Calculated properties

Crystal	Symmetry	Case	Theory	Small-strain shear modulus [GPa]
Co	P63/mmc	in shear on (11-22) along [11-2-3], other stresses relaxed	PBEsol	142